{"formula": "silica", "sg": "P213, No. 198", "experiment": "SiO2 (phase not stated): band gap 8.95 eV", "xc": "PBE+D3(BJ)", "computed energy band gap [eV]": 7.07}